formula  symmetry  case  method  r²SCAN-based G₀W₀ offset of the lowest unoccupied d level above the conduction band edge [eV]
Mn3PdF8  R-3  start: r²SCAN  spin-polarised G0W0 from r2SCAN  0.00
FeMoO4  P2/c  start: r²SCAN  spin-polarised G0W0 from r2SCAN  0.00